DFT results

Sc₂O₂Te (space group I4/mmm, no. 139)
functional: r²SCAN
magnetic moment per atom: 0.00 μ_B/atom